| crystal | space group | method | result |
|---|---|---|---|
| CsAgF5 | C2/m | MS1 | density of states N(E) averaged over approximately E_F ± 0.2 eV 0.074 states/eV per atom |
| Mg2AlNbO6 | R3, no. 146 | HSE06 | atomic volume 10.0 Å^3/atom |